Simulation summary

triclinic C15H9NO3 (P-1) by r²SCAN+rVV10 => heat of formation -0.15 eV/atom